RPBE on r2SCAN+rVV10 geometries gives single Mo atom on suspended monolayer h-BN with a six-atom nanopore (one ring missing), 6 rim atoms each saturated by one H (remark: the same calculation in r2SCAN+rVV10 missed its lab check; the top is a crossing of two electronic states) a transition-state energy for penetration relative to the free atom of 0.68 eV and a transition-state energy of through-layer migration, adatom on the pristine layer as reference of 0.56 eV.
r2SCAN+rVV10 gives the reaction Ga(CH3)3(g) + H* → Ga(CH3)2* + CH4(g) (exchange with a surface group; the molecule's C atom bonds to the surface group's H atom, and the rest of the molecule stays on the surface) at a surface Al atom on H-covered AlN(0001) (H on three top atoms in four, 1.00 nm² cell) (remark: other bonds change too) a transition-state interatomic distance of the C–H bond made in the reaction of 1.39 Å, a d(Ga–C) at the TS (bond cleaved) of 2.22 Å, a d(Al–H) at the TS (bond cleaved) of 2.04 Å and a lower bound on the imaginary frequency of the transition state of 1244 cm^-1.
LAK on r2SCAN geometries predicts that an O atom (neighbours Ga at 1.87 Å (which has 4 O), Ga at 1.89 Å (4 O), Zn at 2.01 Å (3 O); 2.61 Å from the defect) at an O vacancy (charge +1; the missing O was bonded to 4 Zn; nearest metals Zn at 1.8 Å, Zn at 2.4 Å, Zn at 2.5 Å, Zn at 2.5 Å and Ga at 3.2 Å) in a-GaZnO (Ga:Zn = 1:2) (remark: a learned potential made the glass; this form is never the stable one in HSE06) has an atomic s spin population ρs in the PAW sphere of 0.008 electrons and a l = 1 projected spin population in the atom's PAW augmentation sphere of 0.040 electrons.
ωB97M-V//ωB97X-D3(BJ) gives the gas-phase dissociative ionization e⁻ + SnMe3Et → SnMe3 + C2H5⁺ + 2 e⁻ (remark: not checked against measurements) an Eth (thermochemical, 0 K) of 10.79 eV.
HSE06 predicts that B on C's site in 4H-SiC (space group P63mc) (in its lowest form at each charge) (remark: not checked against measurements) has an ε(0/-1) − E_VBM at ΔV/V = -1.5% (hydrostatic) of 0.682 eV, an ε(0/-1) − E_VBM at ΔV/V = +1.5% (hydrostatic) of 0.662 eV, a (0/-1) charge transition level above the VBM at -2% biaxial strain in the (001) plane of 0.708 eV, a (0/-1) charge transition level above the VBM at +2% biaxial strain in the (001) plane of 0.550 eV, a Fermi level above EV at which the stable charge state changes between 0 and -1, for the lowest-energy defect orientation at -1% strain under uniaxial stress along [100] of 0.687 eV and a Fermi level above EV at which the stable charge state changes between 0 and -1, for the lowest-energy defect orientation at +1% strain under uniaxial stress along [100] of 0.663 eV.
rev-vdW-DF2 gives Hf(NH3)F3 adsorbed on Hf/N-terminated HfN(100) (remark: the program warned about an electronic state) a d_min(Hf–N), adsorbate Hf to surface N of 2.13 Å, a shortest Hf(adsorbate)–Hf(surface) bond length of 3.05 Å, a d_min(F–Hf), adsorbate F to surface Hf of 2.15 Å, a maximum Hf–F bond distance in the adsorbate of 2.15 Å, a Hf–N bond length in the adsorbate of 2.30 Å and a maximum N–H bond distance in the adsorbate of 1.05 Å.
ωB97M-V//ωB97X-D3(BJ) predicts that the gas-phase dissociation SiMe(OSiH3)⁻ → Si(OSiH3) + CH3⁻ (remark: not checked against measurements) has a reaction energy for dissociation at 0 K of 3.44 eV.
r2SCAN predicts that an O atom (bonded to 2 In and 2 Zn; 3.03 Å from the defect) at an O vacancy holding one H (charge -1; as H on metal; the missing O was bonded to 3 In and 1 Ga; nearest metals Ga at 2.3 Å, In at 2.3 Å, In at 2.4 Å, In at 2.5 Å and Zn at 3.1 Å) in amorphous In-Ga-Zn oxide (In:Ga:Zn = 1:2:1) (remark: not checked against measurements; a learned potential made the glass; it may ionize in a larger cell; metals trap two of the electrons, and in HSE06 such forms are almost never as stable as charge +1; includes a lasting rearrangement of the glass; without the cell's charged background, about 0.2 eV higher per unit of positive charge; with the core hole its sign may differ) has an O 1s BE shift (initial state only) vs. mean O BE of the defect-free film of -0.07 eV and an initial-state O 1s core-level binding energy shift relative to the same atom in the defect-free structure of -0.39 eV.
rev-vdW-DF2//r2SCAN+rVV10 predicts that the reaction O-H* + HfCp2Cl2 → O-Hf(C5H5)Cl2* + CpH (HfCp2Cl2 = dichlorobis(cyclopentadienyl)hafnium) at a full inhibitor layer of aniline (bound by aniline + OH* → C6H6N* + H2O; 4.2 per nm²), less one molecule per cell, on a-HfO2 (6.7 OH/nm²) (in-plane cell area 1.19 nm²) (remark: not checked against measurements; from a constrained structure, not a true saddle; one patch of a glass that a learned potential made) has an apparent barrier (transition state vs. separated reactants) of 1.68 eV, an activation energy from the adsorbed state of 2.44 eV and a shift of the transition-state energy by the inhibitor, inhibited less uninhibited surface, each at its best site of 2.10 eV.
rev-vdW-DF2 gives 2-atom Ta cluster on CH3-covered Si(111) with full coverage of one CH3 on each top-layer Si atom (lowest-energy geometry found, no chemical reaction with the support) (remark: the same calculation in r2SCAN+rVV10 missed its lab check; may include a change of the surface itself; rests on an intact structure that is metastable against reacting with the surface; a lower structure may have been missed) an energy gain per atom on clustering of isolated adatoms (positive if clustering is favorable) of 2.52 eV and an adatom detachment energy (one atom, final state an isolated adatom) of 5.04 eV.
optB88-vdW//r2SCAN+rVV10 gives the reaction [CH3O3S]* + Ru(tmm)(CO)3 → [CH3O3S]Ru(tmm)(CO)2* + CO (Ru(tmm)(CO)3 = tricarbonyl(trimethylenemethane)ruthenium) at a full inhibitor layer of methanesulfonic acid (bound by MeSO3H → CH3SO3* + ½ H2; 5.4 per nm²) on clean Cu(111) (in-plane cell area 1.48 nm²) (remark: not checked against measurements; the reference layer relaxed to a lower form) an E(adsorbed products) − E(separated reactants) of 0.72 eV and a reaction energy from the separated reactants to the separated products of 0.96 eV.
r2SCAN predicts that an O atom (bonded to 1 In, 1 Ga and 2 Zn; to 1 In, 1 Ga and 1 Zn without the defect; 3.96 Å from the defect) at interstitial H (charge -1; as H on metal; nearest metals Ga at 1.6 Å, Zn at 2.1 Å, Ga at 2.6 Å, Zn at 2.7 Å and Ga at 3.1 Å) in amorphous In-Ga-Zn oxide (In:Ga:Zn = 1:1:2) (remark: such values missed their lab check; a learned potential made the glass; usually not the lowest form at this charge) has a ¹⁷O QCC (C_Q) of -3.01 MHz and a quadrupolar asymmetry of 0.77.
r2SCAN+rVV10 predicts that a free-standing (001) film of 6 cation layers cut from polar orthorhombic (Pca21) ZrO2 (polar axis c, with 1 × (O replaced by N on the positive face and H⁺ added on the negative face) per 27 Å² cell) (remark: not checked against measurements) has an average bond length in cation layer 1 from the positive polar surface of 2.085 Å, an average bond length in cation layer 2 from the positive polar surface of 2.146 Å, an average bond length in cation layer 3 from the positive polar surface of 2.150 Å, an average bond length in cation layer 4 from the positive polar surface of 2.149 Å, an average bond length in cation layer 5 from the positive polar surface of 2.148 Å and an average bond length in cation layer 6 from the positive polar surface of 2.110 Å.
HSE06-D3(BJ)//r2SCAN+rVV10 gives the reaction O-SiMe3* + SiH(NMe2)3 → O-SiH(NMe2)2* + SiMe3(NMe2) (inhibitor's displacement; following O-H* + SiMe3(NMe2) → O-SiMe3* + HNMe2; the grafted Si is bonded to one O of the surface) on alpha-cristobalite SiO2 (101) surface, single silanol coverage 4.9 /nm² (in-plane supercell area 1.63 nm²) (remark: not checked against measurements) a precursor-state adsorption energy before reaction (negative = bound) of -1.07 eV, a reaction energy from separated reactants to separated products of -0.01 eV, a reaction energy ΔE, separated reactants → separated products, at the most favorable site found of -0.17 eV, a ΔE_rxn from the separated reactants to the adsorbed products, prior to desorption of -0.61 eV and an energy of desorption of the gaseous product of 0.60 eV.
r2SCAN predicts that a Zn atom (bonded to 4 O; 3.74 Å from the defect) at interstitial H (charge -1; as H on metal; nearest metals In at 1.9 Å, In at 1.9 Å, Zn at 2.9 Å, Ga at 3.1 Å and Zn at 3.7 Å) in melt-quenched amorphous InGaZnO4 (quench rate 270 K/ps) (remark: not checked against measurements; a learned potential made the glass; usually not the lowest form at this charge; without the cell's charged background, about 0.2 eV higher per unit of positive charge; with the core hole its sign may differ) has a Zn 1s BE shift (initial state only) vs. mean Zn BE of the defect-free film of 0.31 eV and an initial-state Zn 1s core-level binding energy shift relative to the same atom in the defect-free structure of 0.03 eV.
RPBE//r2SCAN+rVV10 gives the etch step (*N)SiF3 + HF(g) + NH3(g) → *NH + NH3(g) + SiF4(g) (HF breaking the last Si-N back bond, with NH3 as the proton's relay; once the site has reacted with 2 HF; the site also has a dative bond to *NH2) on amorphous Si3N4 slab bearing 4.3 NH2 and 4.3 NH per square nanometer of surface (Si site, nearest neighbors before the step: F 1.61 Å, F 1.61 Å, F 1.63 Å, N 1.73 Å, N 2.15 Å, bond broken: 1.73 Å, cell area: 1.16 nm²) (remark: not checked against measurements; its edge-sharing tetrahedra may be unusually reactive; one patch of a glass that a learned potential made; one site of one small amorphous model; the by-product is still bonded; the surface is metastable, as it has a lower form) a ΔE (separated reactants → adsorbed products) of -1.07 eV and an energy change on desorption of both gaseous product molecules of -0.02 eV.